r2SCAN+rVV10 run on Ti3Ni2 [P4/mmm] finished: density of states N(E) averaged over approximately E_F ± 0.2 eV = 1.138 states/eV per atom